Y$_2$CuAu [Fm$\bar{3}$m]
functional: r2SCAN meta-GGA
volume: 22.0 Å³/atom

Au$_2$Ga$_2$Al [P6$_3$/mmc]
functional: r2SCAN meta-GGA
nearest neighbours (Au–Ga): 2.59 Å
nearest neighbours (Au–Al): 2.72 Å

Nb$_2$Ru$_5$GaSi$_2$ [P4/mbm]
functional: r2SCAN meta-GGA
mean Bader basin volume (Nb): 14.0 Å³
mean Bader basin volume (Ru): 17.3 Å³
mean Bader basin volume (Ga): 11.6 Å³
mean Bader basin volume (Si): 8.6 Å³

Zr(O$_2$)(SO$_4$) [Pnma]
functional: r2SCAN meta-GGA
energy above hull: 91 meV/atom
cohesive energy: 5.23 eV/atom
density: 3.28 g/cm³

BaGd$_2$CrO$_5$ [Immm]
functional: r2SCAN+U
volume: 13.9 Å³/atom

Sr$_2$PdZn$_3$Ga$_4$ [P$\bar{4}$m2]
functional: r2SCAN meta-GGA
nearest neighbours (Pd–Ga): 2.54 Å
nearest neighbours (Zn–Ga): 2.54 Å
nearest neighbours (Sr–Zn): 3.33 Å

γ-TiCu
functional: r2SCAN meta-GGA
colour CIELAB (L*): 83
colour CIELAB (a*): -6
colour CIELAB (b*): 8
colour CIELAB (C*): 10

Sc$_4$SiTeSe$_2$ [P2/m]
functional: r2SCAN meta-GGA
plasma frequency: 3.53 eV
rms Fermi velocity: 4.93 ×10⁵ m/s
resistivity times mean free path: 20.7 ×10⁻¹⁶ Ω m²
lowest plasma frequency: 2.73 eV
highest plasma frequency: 4.03 eV
resistivity times mean free path along best axis: 16.5 ×10⁻¹⁶ Ω m²

Zr$_2$TaAlB$_8$ [P6/mmm]
functional: r2SCAN meta-GGA
mean Bader charge (Zr): 1.57 e
mean Bader charge (Ta): 1.57 e
mean Bader charge (Al): 2.35 e
mean Bader charge (B): -0.88 e

Ti$_8$C$_3$P$_2$N$_3$ [P$\bar{3}$m1]
functional: r2SCAN meta-GGA
states at the Fermi level per eV per atom of its element (Ti 3d): 0.48
states at the Fermi level per eV per atom of its element (C 2p): 0.057
states at the Fermi level per eV per atom of its element (P 3p): 0.13
states at the Fermi level per eV per atom of its element (N 2p): 0.078

Zn$_2$InGaO$_5$ [Cm]
functional: r2SCAN shifted to the HSE06 gap
theoretical onset above band gap: 0.56 eV
onset of direct absorption at 10 per μm: 4.43 eV
direct absorption at 589 nm: 0.00 per μm
efficiency of an ideal solar cell 0.5 μm thick by direct absorption: 7.6 %

HfZr$_4$Cu [P4/mmm]
functional: r2SCAN meta-GGA
colour CIELAB (L*): 80
colour CIELAB (a*): 2
colour CIELAB (b*): 3
colour CIELAB (C*): 3